formula & space group & case & method & remark & result \\
\hline
Zn7S4Se3 & R3 & neutral Se-on-S antisite (site 1 of 2), 28-atom cell & r2SCAN+D4 & - & calculated widest gap in the density of states around E_F 2.324 eV; calculated energy gap between occupied and unoccupied states 2.324 eV \\
CdZn₂STe₂ & I4̄m2, tetragonal & (100) face, 6.3 Å film & GGA-PBEsol & - & surface formation energy 0.33 J/m² \\
Fe₅Co₃B₈ & Pm, monoclinic & V_B⁰ defect (site 6 of 8), 32-atom cell & GGA-PBEsol & - & density of states within about 0.4 eV of the Fermi energy 0.741 states/eV per atom; spin polarization near the Fermi level -53.97 %; total spin magnetic moment of the cell 13.28 Bohr magnetons; largest single-site spin moment (m_max) 1.653 Bohr magnetons \\
LaHBr₂ & P6₃/mmc, hexagonal & atomically thin sheet, 3 layers & HSE06+D3 & - & calculated direct band gap 5.101 eV \\
Hf2IrAl3 & P63/mmc & (10-10) surface, 4.5 Å film & DFT-LDA & doubtful: it includes the strain energy of another functional's geometry & surface formation energy 2.17 J/m² \\
FeCo₂B & - & slab model of the (010) surface, about 10 Å thick, with Pd for the outermost Co & GGA-PBEsol & - & net magnetization 0.93 μ_B/atom \\
Ca2Mg3Ag & P63/mmc & Hg substituting for Ag, 1 in 6 & r2SCAN+SOC & - & density of states within about 0.4 eV of the Fermi energy 0.575 states/eV per atom \\
ordered CdSe₀.₅S₀.₅ & Pmc2₁, orthorhombic & - & HSE & - & unit-cell edge length a 4.259 Å; lattice parameter b 7.378 Å; unit-cell parameter c 6.938 Å; mass per unit volume 5.117 g/cm^3; ⟨d_NN⟩ 2.580 Å; mean interatomic distance between sulfur and its 4 nearest neighbouring atoms 2.560 Å \\
Ru₂CoCu₄Al & R3m, rhombohedral & Pb_Al defect, 1 in 4 & GGA-PBEsol & - & density of states within about 0.4 eV of the Fermi energy 0.795 states/eV per atom; spin polarization near the Fermi level -14.84 %; total spin magnetic moment of the cell 9.116 Bohr magnetons; largest single-site spin moment (m_max) 1.615 Bohr magnetons \\
Cs2BaSn2S4 & C2/m & - & HSE & - & calculated band gap E_g 1.37 eV \\
CsCl-type PdAl & - & - & DFT-LDA & - & density of states within about 0.4 eV of the Fermi energy 0.339 states/eV per atom \\
Ti2Nb3N5 & C2/m & - & GGA-PBEsol & - & density of states within about 0.2 eV of the Fermi energy 0.440 states/eV per atom; Voigt–Reuss–Hill shear modulus 167.1 GPa; aggregate Young's modulus Y (VRH) 427.1 GPa; ν_H 0.278; v_L (polycrystal) 8.596 km s⁻¹; isotropic aggregate V_S 4.767 km s⁻¹ \\
CuHg₂InS₄ & Pmn2₁, orthorhombic & Si_In defect, 1 in 4 & optB86b-vdW & doubtful: it includes the strain energy of another functional's geometry & substitution energy E_sub 0.69 eV \\
dizirconium silicide (Zr₂Si) & I4/mcm, tetragonal & - & HSEsol & - & density of states within about 0.4 eV of the Fermi energy 0.389 states/eV per atom \\
NaYSSe & R3m, rhombohedral & P_Se defect, 1 in 7 & HSE & doubtful: it includes the strain energy of another functional's geometry & substitution energy E_sub 3.32 eV \\
IrRhCoNi & R3m, rhombohedral & (112̄0) face, 5.3 Å film & r²SCAN & - & net magnetization 1.16 μ_B/atom \\
Pb4Sn4Se2Te5S & C2/m & - & r²SCAN & - & mass per unit volume 7.073 g/cm^3; ⟨d_NN⟩ 3.095 Å; unit-cell edge length a 15.42 Å; lattice parameter b 8.916 Å; unit-cell parameter c 8.910 Å; β angle of the conventional unit cell 125.2 deg \\
Zn5SSe3Te & Cm & neutral F interstitial, 30-atom cell, from the pure elements & SCAN+rVV10 & doubtful: it includes the strain energy of another functional's geometry & E_form -2.32 eV \\
hexagonal molybdenum disilicide & - & Ir_Si defect, 1 in 18 & GGA-PBEsol & - & calculated energy gap between occupied and unoccupied states 0.000 eV \\
Y6In2C & Fm-3m & (111) surface, 16.8 Å film & r2SCAN+D3(BJ)-ATM+SOC & - & density of states within about 0.2 eV of the Fermi energy 0.690 states/eV per atom \\
Mg₂Zn₅Te₇ & Imm2, orthorhombic & V_Te⁰ defect (site 2 of 4), 28-atom cell & DFT-LDA & - & calculated widest gap in the density of states around E_F 1.188 eV; calculated energy gap between occupied and unoccupied states 1.188 eV \\
tantalum arsenide (TaAs) & I4₁md, tetragonal & Be_As defect, 1 in 18 & BEEF-vdW & - & calculated energy gap between occupied and unoccupied states 0.000 eV \\
Fe3Al5 & P4/mmm & - & GGA-PBEsol & - & unit-cell edge length a 2.933 Å; unit-cell parameter c 11.37 Å \\
In2Al2NAs3 & Amm2 & neutral Al vacancy, 32-atom cell & HSE & - & density of states within about 0.4 eV of the Fermi energy 0.219 states/eV per atom \\